{"formula": "cubic indium digermanate", "case": "Mg_In center, 1 of 8 replaced", "xc": "DFT (PBEsol)", "remark": "doubtful: it includes the strain energy of another functional's geometry", "substitution energy [eV]": -0.85}
{"formula": "Zr₂GeSiO₈", "sg": "I4̄", "case": "Ta_Zr center (site 1 of 2), 1 of 8 replaced", "xc": "DFT (PBE)", "substitution energy [eV]": 3.59}
{"formula": "W₃GeSi₅", "sg": "Cm", "case": "Ga_Si center (site 1 of 5), 1 of 15 replaced", "xc": "DFT (PBEsol)", "substitution energy [eV]": 0.59}
{"formula": "ordered Sn₀.₂₅Ge₀.₇₅", "sg": "P3m1", "case": "Bi_Ge center (next to 1 Ge and 3 Sn), 1 of 27 replaced", "xc": "DFT (PBEsol)", "substitution energy [eV]": 0.93}
{"formula": "Ga₄TeSe₂S", "sg": "P3m1", "case": "Pb_Ga center (site 2 of 4), 1 of 16 replaced", "xc": "PBE+D3", "remark": "doubtful: it includes the strain energy of another functional's geometry", "substitution energy [eV]": 1.36}
{"formula": "CuAgGa₂Se₄", "sg": "I4̄", "case": "Pb_Cu center, 1 of 4 replaced", "xc": "DFT (PBEsol)", "substitution energy [eV]": 1.35}
{"formula": "nickel ditelluride", "sg": "Pa3̄", "case": "Co_Ni center, 1 of 8 replaced", "xc": "MACE-MPA-0 (machine-learned potential)", "substitution energy [eV]": 0.02}
{"formula": "SrCuO2", "sg": "Cmcm", "case": "Ba substituting for Sr, 1 in 8", "xc": "DFT (r2SCAN)", "remark": "doubtful: it includes the strain energy of another functional's geometry", "substitution energy [eV]": 0.46}
{"formula": "LiGa3", "sg": "Pm-3m", "case": "Zr substituting for Li, 1 in 8", "xc": "DFT-LDA", "remark": "doubtful: it includes the strain energy of another functional's geometry", "substitution energy [eV]": -1.02}
{"formula": "In2PSb", "sg": "R3m", "case": "Ge substituting for In (next to 3 P and 1 Sb), 1 in 14", "xc": "DFT (PBE)", "substitution energy [eV]": 1.15}
{"formula": "Mg3Zn2O5", "sg": "I4/mmm", "case": "Cd substituting for Mg (site 1 of 2), 1 in 15", "xc": "DFT (r2SCAN)", "substitution energy [eV]": 4.13}
{"formula": "Ge₂BiSbTe₅", "sg": "R3m", "case": "Sc_Bi center, 1 of 4 replaced", "xc": "rVV10", "substitution energy [eV]": -2.20}